Simulation summary

Mg2Cd3O5 (Imm2) / DFT-r2SCAN / cell volume per atom 14.4 Å³ per atom
CuInSn₂ (P4/mmm) / DFT-HSE06 (remark: doubtful) / mean Fermi velocity ⟨v_F⟩ 10.78 10⁵ m/s
Mg₅IrPt₄ (P4/mmm), neutral V_Ir, simulation box of 40 atoms / DFT-r2SCAN / average outward displacement of the defect's nearest neighbors -0.012 Å / displacement d_max of the most displaced host atom 0.038 Å
ordered Mg₀.₅Zn₀.₅Te(010) surface (Pna2₁), film thickness 4.4 Å / HISS / calculated smallest valence-to-conduction band gap at the same k-point 4.024 eV
Hf₂TaIr (P4/mmm), neutral Ta_Ir, 32-atom cell, chemical potentials of the pure elements / DFT-HSE06 (remark: doubtful: it includes the strain energy of another functional's geometry) / formation enthalpy 3.12 eV
MgCu₂Zn₄(0001) surface (R3̄m), film thickness 6.2 Å / DFT-PBEsol / calculated band gap 0.00 eV
MnPtCuAl(110) surface (F4̄3m), film thickness 4.2 Å / DFT-HSE06 / calculated band gap 0.00 eV
HfZr₂Ru₃ (P3̄m1) / DFT-PBEsol / average DOS within approximately ±0.4 eV of the Fermi level 0.324 states/eV per atom / polycrystalline shear modulus in the Voigt-Reuss-Hill approximation 89.50 GPa / VRH Young's modulus 234.1 GPa / C11 316.5 GPa / C12 137.7 GPa / C13 154.3 GPa
Rb₂SrSnTe₄(001) surface (I4̄2m), film thickness 19.9 Å / BLYP / VBM depth below vacuum 4.92 eV
bixbyite In2O3 (Ia-3), Au substituting for In (site 1 of 2), 1 in 16 / DFT-PBEsol / ΔE_sub 5.16 eV
titanium dichloride (R3m), 2D sheet, number of layers: 3 / r2SCAN+D3(BJ) / average nearest-neighbor distance 2.451 Å / geometric thickness (center to center of the outermost atoms) 15.64 Å / mean spacing of neighbouring layers 6.238 Å
Hf₂PtAu, (001) surface slab, around 13 Å in thickness, indices relative to the ordered structure's axes / optB88-vdW / E_vac − E_F 3.00 eV
Y₂Ni₂Sn, (100) surface slab, around 7 Å in thickness, indices relative to the ordered structure's axes / DFT-PBEsol / E_vac − E_F 3.18 eV
Pd₃Se₄ (R3̄m) / PBEsol+DMFT / largest long-lived d-shell local moment in the paramagnetic state 0.017 μB / maximum short-time (τ = 0) d-shell moment 0.960 μB
Zr2TiSi2 (P4/mbm) / DFT-HSE06 (remark: doubtful: it includes the strain energy of another functional's geometry) / ΔE_f -0.93 eV per atom
Ni3Au2CuSn6 (P-31m), (11-20) surface, 3.5 Å film / DFT-HSE06 (remark: doubtful) / average DOS within approximately ±0.2 eV of the Fermi level 0.397 states/eV per atom
Ga8PAs7 (Cm), Zn substituting for Ga (site 2 of 8), 1 in 16 / N12 / ΔE_sub 0.86 eV
Ti₄NbCN₄ (R3m) / DFT-PBEsol / average DOS within approximately ±0.4 eV of the Fermi level 0.372 states/eV per atom
NbMoO₄ (I4̄m2), neutral Nb_Mo, 30-atom cell, chemical potentials of the pure elements / DFT-HSE06 (remark: doubtful: it includes the strain energy of another functional's geometry) / formation enthalpy -3.56 eV
Sr2ScZrO6 (P21/c), (010) surface, 8.7 Å film / DFT-r2SCAN / surface formation energy 1.17 J/m2
tavorite LiFeSO4F (P-1), V substituting for S, 1 in 4 / DFT-r2SCAN / ΔE_sub -4.05 eV
BaCa₂LaNi (P4/mmm), neutral V_Ba, 30-atom cell, chemical potentials of the pure elements / DFT-PBEsol / formation enthalpy 0.98 eV
Sc2GaAl3N6 (P3m1), As substituting for N (site 5 of 6), 1 in 24 / DFT (LDA) (remark: doubtful: it includes the strain energy of another functional's geometry) / ΔE_sub 6.64 eV
CoPTe(100) surface (Pmn2₁), film thickness 9.0 Å / DFT-r2SCAN / surface formation energy 1.07 J/m2
AgAsSe (Pnma) / DFT-r2SCAN / reflectance (589 nm) 33.21 % / imaginary part of the refractive index at 589 nm 0.986 / refractive index at 193 nm 1.963 / imaginary part of the refractive index at 193 nm 1.482
Sc₅PSe₄ (I4/m) / PET-OMAD-S (machine-learned potential) / bulk modulus B_0 89 GPa
Y₉Al₃N₂ (P3̄m1), neutral Al_N, simulation box of 28 atoms / DFT-r2SCAN / average DOS within approximately ±0.4 eV of the Fermi level 0.650 states/eV per atom
vanadyl phosphate, 2D sheet / DFT-r2SCAN / conduction band minimum below the vacuum level 6.07 eV
Sr2SiO4 (Fddd), (010) surface, 10.2 Å film / HISS / calculated smallest valence-to-conduction band gap at the same k-point 4.669 eV
TiAl2Cl8 (C2/c), neutral Al vacancy, 44-atom cell / DD-PBE0 (remark: doubtful) / calculated largest eigenvalue gap in the neighborhood of the Fermi level 2.577 eV
MoVC₂, (101̄0) surface slab, about 10 Å thick, with silicon in place of the outermost carbon / DFT-HSE06 / E_vac − E_F 4.93 eV
Ni₂CuAl₄ (I4/mmm) / DFT-r2SCAN / cell volume per atom 13.3 Å³ per atom